Relaxed structures from a DFT study of Ti on C's site at the 30° Shockley partial in C (Fd-3m)

They can include metastable forms and reference structures, such as a clean host or a free molecule. Learned potentials proposed many of the starting structures, and made any amorphous part.

The defect in the dipole's cell (C575Ti), relaxed in r2SCAN:
576
Lattice="13.4648 -12.3769 0.6472 12.7765 12.3769 -0.4994 0 0 10.0687" pbc="T T T"
C 7.857 5.918 -0.177
C 10.812 3.851 -0.057
C 16.616 4.386 -0.072
C 12.257 5.908 -0.054
C 16.608 5.916 -0.085
C 9.33 6.427 -0.109
C 18.053 6.437 -0.127
C 9.345 7.976 -0.09
C 9.401 1.783 -0.024
C 13.771 1.8 0.014
C 10.847 2.309 -0.017
C 15.205 2.321 -0.006
C 15.177 3.861 -0.041
C 12.266 4.367 -0.044
C 13.711 6.421 -0.049
C 13.721 7.961 -0.036
C 10.822 8.483 -0.042
C 15.172 8.471 -0.044
C 10.868 10.025 0.009
C 15.197 10.01 -0.009
C 12.34 10.544 0.033
C 8.116 -0.292 0.133
C 12.394 -0.262 0.086
C 9.507 0.237 0.076
C 13.825 0.256 0.068
C 8.142 -1.853 0.206
C 16.825 -1.794 0.181
C 18.375 -4.367 0.31
C 6.736 -3.94 0.311
C 6.735 -2.454 0.302
C 5.279 -4.426 0.373
C 19.85 -3.833 0.381
C 19.841 -2.263 0.365
C 3.854 -1.858 0.466
C 21.373 -1.774 0.598
C 3.889 -0.281 0.558
C 2.51 0.251 0.621
C 2.633 1.816 0.74
C 25.896 -0.264 0.765
C 24.484 0.266 0.802
C 4.132 2.317 0.803
C 21.506 -0.218 0.856
C 4.162 3.863 0.863
C 21.667 2.388 0.993
C 21.682 3.914 1.008
C 5.644 4.358 0.977
C 7.121 6.444 1.044
C 20.221 1.917 1.124
C 8.607 3.842 1.139
C 18.775 4.438 1.125
C 18.775 5.947 1.115
C 6.028 -0.436 1.2
C 7.183 1.745 1.155
C 8.638 2.295 1.187
C 17.36 2.349 1.216
C 13 3.854 1.226
C 17.341 3.888 1.18
C 10.07 4.364 1.179
C 14.446 4.372 1.216
C 10.064 5.91 1.167
C 14.437 5.909 1.206
C 11.528 6.422 1.199
C 15.883 6.425 1.186
C 11.542 7.965 1.216
C 15.89 7.956 1.194
C 13.005 8.478 1.233
C 14.558 -0.257 1.344
C 18.872 -0.207 1.333
C 11.654 0.251 1.335
C 15.976 0.265 1.324
C 11.59 1.795 1.268
C 15.934 1.813 1.259
C 13.032 2.313 1.26
C 13.044 10.02 1.275
C 14.5 10.537 1.278
C 11.758 -10.542 1.382
C 13.212 -10.027 1.384
C 13.242 -8.485 1.428
C 14.704 -7.975 1.445
C 13.231 -3.861 1.442
C 13.194 -2.32 1.41
C 10.286 -1.815 1.418
C 14.633 -1.802 1.404
C 10.225 -0.272 1.361
C 7.347 0.203 1.351
C 20.202 0.438 1.446
C 10.351 -7.958 1.469
C 10.354 -6.426 1.48
C 14.712 -6.431 1.465
C 11.8 -5.913 1.46
C 16.175 -5.921 1.497
C 11.787 -4.376 1.452
C 16.164 -4.374 1.488
C 8.886 -3.88 1.496
C 17.627 -3.852 1.528
C 8.861 -2.344 1.464
C 17.59 -2.304 1.483
C 6.01 -1.908 1.549
C 19.048 -1.753 1.516
C 19.118 -6.453 1.62
C 7.454 -5.929 1.562
C 7.45 -4.412 1.557
C 20.595 -4.367 1.686
C 4.557 -3.913 1.657
C 4.574 -2.391 1.671
C 22.08 -3.872 1.797
C 4.741 0.214 1.793
C 22.113 -2.325 1.853
C 23.62 -1.823 1.916
C 1.795 -0.271 1.861
C 0.381 0.257 1.896
C 23.748 -0.257 2.031
C 22.359 0.274 2.088
C 4.867 1.766 2.058
C 22.391 1.854 2.19
C 6.386 2.248 2.303
C 6.386 3.823 2.286
C 20.958 4.427 2.291
C 7.857 5.917 2.34
C 19.5 2.457 2.366
C 19.497 3.947 2.357
C 7.859 4.354 2.357
C 16.615 4.389 2.445
C 16.607 5.92 2.434
C 9.33 6.428 2.406
C 18.052 6.445 2.392
C 9.344 7.979 2.422
C 18.111 0.286 2.542
C 9.393 1.782 2.497
C 13.77 1.801 2.532
C 18.088 1.853 2.467
C 10.843 2.307 2.503
C 15.203 2.323 2.511
C 10.811 3.85 2.461
C 15.176 3.863 2.477
C 12.265 4.366 2.474
C 12.257 5.908 2.464
C 13.712 6.422 2.468
C 13.724 7.962 2.481
C 10.82 8.483 2.473
C 15.177 8.474 2.473
C 10.862 10.026 2.521
C 15.211 10.015 2.506
C 12.335 10.543 2.547
C 13.921 -10.55 2.627
C 12.396 -0.261 2.604
C 16.714 -0.243 2.596
C 9.467 0.24 2.608
C 13.823 0.256 2.586
C 11.053 -10.016 2.667
C 15.391 -10.035 2.653
C 11.072 -8.476 2.705
C 15.426 -8.492 2.705
C 12.523 -7.966 2.697
C 12.528 -6.427 2.713
C 13.982 -5.915 2.718
C 9.617 -4.386 2.742
C 13.968 -4.374 2.711
C 11.055 -3.865 2.71
C 15.421 -3.859 2.723
C 11.023 -2.326 2.679
C 15.382 -2.317 2.686
C 8.119 -1.834 2.728
C 12.456 -1.806 2.657
C 16.827 -1.79 2.693
C 8.024 -0.3 2.662
C 16.9 -7.989 2.755
C 8.183 -6.434 2.795
C 16.911 -6.437 2.774
C 9.628 -5.917 2.751
C 18.382 -5.926 2.841
C 18.379 -4.363 2.825
C 6.716 -3.895 2.834
C 6.702 -2.351 2.824
C 5.275 -4.412 2.894
C 19.857 -3.834 2.893
C 19.858 -2.265 2.872
C 3.889 -1.858 2.982
C 21.401 -1.783 3.101
C 3.995 -0.3 3.063
C 2.559 0.246 3.121
C 20.266 0.433 3.183
C 25.885 -0.265 3.28
C 21.592 -0.227 3.302
C 24.471 0.263 3.311
C 2.645 1.811 3.252
C 4.137 2.31 3.316
C 4.165 3.861 3.377
C 20.252 1.911 3.534
C 21.681 2.394 3.484
C 21.688 3.916 3.517
C 5.646 4.357 3.493
C 18.78 4.428 3.634
C 18.778 5.942 3.63
C 7.122 6.444 3.561
C 7.161 1.738 3.682
C 8.631 2.289 3.707
C 17.364 2.347 3.726
C 8.603 3.84 3.657
C 13.001 3.854 3.744
C 17.344 3.885 3.695
C 10.069 4.362 3.696
C 14.446 4.371 3.734
C 10.063 5.909 3.684
C 14.436 5.908 3.724
C 11.528 6.422 3.715
C 15.882 6.424 3.705
C 11.542 7.965 3.731
C 15.888 7.954 3.714
C 13.006 8.478 3.749
C 18.95 -0.203 3.757
C 11.657 0.251 3.845
C 15.984 0.266 3.833
C 11.592 1.795 3.784
C 15.938 1.813 3.773
C 13.033 2.314 3.778
C 13.045 10.021 3.788
C 14.502 10.537 3.79
C 11.757 -10.543 3.897
C 13.212 -10.027 3.901
C 13.242 -8.484 3.945
C 13.195 -2.319 3.927
C 10.288 -1.815 3.93
C 14.635 -1.801 3.92
C 10.232 -0.27 3.87
C 14.562 -0.257 3.859
C 7.271 0.202 3.936
C 10.354 -7.957 3.983
C 14.704 -7.973 3.963
C 10.355 -6.426 3.996
C 14.713 -6.43 3.982
C 11.801 -5.913 3.977
C 16.177 -5.918 4.014
C 11.787 -4.376 3.969
C 16.167 -4.37 4.004
C 8.887 -3.881 4.007
C 13.232 -3.86 3.959
C 17.633 -3.847 4.042
C 8.862 -2.344 3.976
C 17.602 -2.295 3.993
C 19.073 -1.743 4.013
C 19.119 -6.453 4.135
C 7.455 -5.933 4.069
C 7.45 -4.414 4.063
C 20.597 -4.368 4.201
C 4.553 -3.915 4.181
C 4.564 -2.398 4.209
C 5.984 -1.904 4.161
C 22.082 -3.874 4.312
C 22.118 -2.329 4.366
C 23.618 -1.823 4.432
C 1.804 -0.272 4.366
C 4.662 0.22 4.377
C 0.388 0.257 4.399
C 5.972 -0.432 4.525
C 23.73 -0.258 4.544
C 22.317 0.277 4.583
C 4.846 1.776 4.587
C 22.379 1.846 4.696
C 6.379 2.26 4.824
C 6.382 3.827 4.804
C 20.961 4.419 4.802
C 19.521 2.393 4.851
C 19.512 3.914 4.856
C 7.858 4.356 4.875
C 7.857 5.919 4.857
C 9.33 6.427 4.923
C 18.053 6.436 4.907
C 9.346 7.976 4.938
C 18.167 0.298 5.018
C 9.401 1.783 5.012
C 13.772 1.8 5.049
C 18.108 1.84 4.97
C 10.847 2.31 5.019
C 15.208 2.321 5.027
C 10.812 3.852 4.979
C 15.178 3.861 4.994
C 12.266 4.367 4.991
C 16.618 4.384 4.962
C 12.257 5.908 4.981
C 16.609 5.915 4.951
C 13.711 6.422 4.986
C 13.721 7.961 4.999
C 10.823 8.483 4.988
C 15.171 8.472 4.991
C 10.868 10.025 5.034
C 15.196 10.011 5.026
C 13.923 -10.551 5.141
C 12.395 -0.262 5.122
C 16.744 -0.241 5.089
C 9.507 0.238 5.112
C 13.826 0.256 5.103
C 12.34 10.544 5.061
C 11.047 -10.021 5.18
C 15.393 -10.037 5.168
C 11.07 -8.479 5.221
C 15.427 -8.493 5.22
C 12.522 -7.968 5.214
C 12.528 -6.428 5.23
C 13.982 -5.915 5.235
C 13.97 -4.373 5.227
C 11.054 -3.865 5.227
C 15.424 -3.858 5.239
C 11.021 -2.325 5.196
C 15.387 -2.314 5.199
C 8.142 -1.853 5.241
C 12.455 -1.806 5.174
C 16.836 -1.787 5.201
C 8.116 -0.292 5.168
C 16.901 -7.99 5.27
C 8.182 -6.434 5.31
C 16.912 -6.437 5.29
C 9.627 -5.918 5.268
C 9.614 -4.385 5.259
C 18.381 -4.363 5.34
C 6.736 -3.94 5.346
C 6.735 -2.454 5.338
C 18.383 -5.926 5.357
C 5.279 -4.426 5.409
C 19.857 -3.835 5.407
C 19.862 -2.268 5.383
C 3.854 -1.858 5.502
C 21.396 -1.793 5.614
C 3.888 -0.28 5.593
C 2.509 0.251 5.656
C 25.896 -0.264 5.788
C 21.558 -0.245 5.797
C 24.486 0.264 5.815
C 2.632 1.816 5.775
C 4.131 2.318 5.838
C 20.244 0.4 5.949
C 4.162 3.864 5.898
C 20.255 1.88 6.045
C 21.681 2.378 5.997
C 21.685 3.907 6.033
C 5.644 4.359 6.012
C 18.787 4.417 6.142
C 18.781 5.935 6.142
C 7.121 6.447 6.079
C 6.027 -0.436 6.236
C 7.183 1.746 6.189
C 8.638 2.295 6.222
C 17.377 2.339 6.242
C 8.607 3.843 6.174
C 17.351 3.878 6.21
C 10.07 4.365 6.214
C 10.063 5.912 6.202
C 14.437 5.908 6.241
C 11.528 6.424 6.234
C 15.885 6.423 6.221
C 15.89 7.955 6.229
C 18.929 -0.227 6.25
C 16.005 0.265 6.344
C 11.592 1.795 6.303
C 15.948 1.81 6.289
C 13.034 2.313 6.295
C 13.002 3.854 6.261
C 14.448 4.37 6.251
C 11.541 7.967 6.251
C 13.004 8.479 6.268
C 13.041 10.022 6.309
C 14.497 10.537 6.312
C 11.755 -10.544 6.412
C 13.211 -10.027 6.418
C 13.198 -2.319 6.443
C 14.64 -1.801 6.435
C 10.226 -0.272 6.396
C 14.574 -0.257 6.372
C 7.347 0.203 6.386
C 11.656 0.251 6.37
C 13.241 -8.485 6.461
C 10.352 -7.961 6.5
C 14.704 -7.975 6.479
C 10.354 -6.428 6.512
C 14.713 -6.431 6.499
C 11.801 -5.914 6.493
C 16.177 -5.92 6.53
C 11.787 -4.376 6.485
C 16.167 -4.372 6.52
C 8.886 -3.882 6.53
C 13.233 -3.86 6.476
C 8.861 -2.345 6.499
C 17.595 -2.301 6.508
C 10.287 -1.816 6.453
C 19.059 -1.758 6.522
C 7.456 -5.935 6.593
C 7.451 -4.415 6.59
C 17.631 -3.85 6.558
C 6.01 -1.908 6.584
C 19.118 -6.451 6.654
C 20.596 -4.362 6.72
C 4.558 -3.914 6.692
C 4.574 -2.391 6.706
C 22.086 -3.877 6.828
C 4.74 0.214 6.827
C 22.13 -2.34 6.88
C 23.631 -1.826 6.943
C 1.79 -0.271 6.896
C 0.375 0.258 6.93
C 23.772 -0.258 7.044
C 22.386 0.261 7.101
C 4.866 1.766 7.093
C 22.379 1.847 7.222
C 6.386 2.248 7.338
C 6.385 3.824 7.32
C 20.964 4.421 7.321
C 19.507 2.437 7.425
C 19.509 3.933 7.376
C 7.858 4.355 7.391
C 7.857 5.92 7.375
C 9.329 6.429 7.442
C 18.056 6.435 7.423
C 9.393 1.782 7.531
C 18.096 1.848 7.514
C 10.844 2.307 7.537
C 15.212 2.319 7.544
C 10.811 3.85 7.496
C 15.181 3.86 7.51
C 12.266 4.367 7.508
C 16.621 4.382 7.479
C 12.257 5.908 7.498
C 16.611 5.915 7.467
C 13.712 6.422 7.502
C 9.344 7.98 7.461
C 13.723 7.963 7.516
C 10.82 8.486 7.51
C 15.176 8.474 7.507
C 15.209 10.015 7.541
C 12.402 -0.262 7.637
C 16.738 -0.253 7.622
C 9.468 0.24 7.642
C 13.834 0.256 7.618
C 18.136 0.283 7.607
C 13.776 1.799 7.565
C 10.862 10.031 7.56
C 12.333 10.545 7.585
C 13.917 -10.55 7.662
C 11.046 -10.017 7.704
C 15.389 -10.035 7.688
C 11.069 -8.476 7.74
C 15.425 -8.493 7.739
C 12.521 -7.968 7.731
C 12.528 -6.427 7.747
C 13.969 -4.374 7.744
C 11.056 -3.865 7.744
C 11.024 -2.326 7.712
C 15.386 -2.318 7.717
C 12.459 -1.806 7.69
C 16.834 -1.797 7.725
C 8.025 -0.3 7.696
C 16.9 -7.989 7.789
C 8.184 -6.438 7.826
C 16.91 -6.437 7.808
C 9.629 -5.918 7.785
C 13.982 -5.916 7.752
C 9.617 -4.387 7.776
C 15.422 -3.861 7.756
C 8.119 -1.835 7.762
C 18.382 -5.925 7.875
C 5.277 -4.418 7.926
C 18.377 -4.362 7.86
C 6.717 -3.898 7.867
C 19.855 -3.825 7.928
C 6.702 -2.353 7.858
C 19.84 -2.247 7.912
Ti 20.239 0.403 7.879
C 3.888 -1.858 8.016
C 21.458 -1.796 8.146
C 3.993 -0.3 8.098
C 2.556 0.246 8.156
C 25.88 -0.263 8.321
C 2.643 1.811 8.286
C 4.136 2.31 8.35
C 21.829 -0.35 8.362
C 24.464 0.267 8.355
C 4.165 3.861 8.412
C 5.645 4.358 8.527
C 21.67 2.416 8.551
C 21.697 3.931 8.556
C 7.12 6.447 8.596
C 7.161 1.738 8.716
C 20.221 2.074 8.701
C 8.631 2.289 8.741
C 8.603 3.84 8.691
C 17.347 3.88 8.732
C 10.069 4.363 8.731
C 18.784 4.416 8.676
C 10.063 5.91 8.719
C 18.781 5.934 8.664
C 15.883 6.422 8.737
C 15.888 7.953 8.747
C 11.593 1.795 8.817
C 15.942 1.81 8.811
C 13.035 2.313 8.811
C 17.368 2.342 8.775
C 13.002 3.854 8.776
C 14.448 4.37 8.767
C 14.437 5.908 8.757
C 11.528 6.423 8.75
C 11.542 7.966 8.768
C 13.005 8.478 8.784
C 13.043 10.022 8.825
C 14.501 10.537 8.825
C 11.75 -10.543 8.936
C 13.207 -10.027 8.937
C 10.233 -0.271 8.903
C 14.571 -0.258 8.893
C 11.659 0.251 8.878
C 15.998 0.264 8.876
C 13.239 -8.485 8.98
C 14.701 -7.975 8.997
C 10.358 -7.948 9.02
C 10.358 -6.421 9.031
C 14.711 -6.432 9.016
C 11.802 -5.91 9.011
C 16.173 -5.923 9.048
C 11.788 -4.374 9.003
C 16.161 -4.379 9.039
C 8.887 -3.882 9.041
C 13.233 -3.86 8.993
C 8.863 -2.345 9.01
C 13.197 -2.319 8.961
C 17.584 -2.324 9.038
C 10.288 -1.816 8.964
C 14.638 -1.802 8.954
C 18.808 -0.266 8.968
C 7.271 0.202 8.97
C 7.456 -5.936 9.103
C 7.451 -4.417 9.096
C 17.62 -3.861 9.08
C 19.034 -1.765 9.082
C 19.118 -6.452 9.17
C 20.594 -4.361 9.241
C 4.553 -3.918 9.213
C 4.564 -2.399 9.241
C 5.985 -1.905 9.194
C 22.081 -3.875 9.359
C 22.121 -2.334 9.425
C 1.801 -0.272 9.402
C 4.661 0.22 9.41
C 0.384 0.258 9.438
C 23.62 -1.821 9.487
C 5.972 -0.433 9.558
C 23.731 -0.252 9.625
C 4.845 1.775 9.621
C 22.296 0.288 9.669
C 22.366 1.855 9.752
C 6.382 3.827 9.839
C 20.957 4.427 9.85
C 6.379 2.259 9.858
C 19.499 3.932 9.934
C 7.857 4.356 9.908
C 18.095 1.84 10.035
C 19.506 2.408 9.96
C 18.136 0.288 10.137
C 13.921 -10.551 10.176
C 11.042 -10.018 10.224
C 15.392 -10.037 10.202
C 12.521 -7.968 10.25
C 11.021 -2.325 10.23
C 15.381 -2.318 10.239
C 12.455 -1.806 10.208
C 16.72 -0.244 10.167
C 11.069 -8.476 10.259
C 15.426 -8.494 10.254
C 16.9 -7.991 10.305
C 8.181 -6.43 10.348
C 12.527 -6.427 10.265
C 16.91 -6.439 10.325
C 9.627 -5.915 10.304
C 13.981 -5.916 10.27
C 9.615 -4.384 10.294
C 13.968 -4.375 10.262
C 11.054 -3.864 10.262
C 15.42 -3.861 10.275
C 18.381 -5.928 10.393
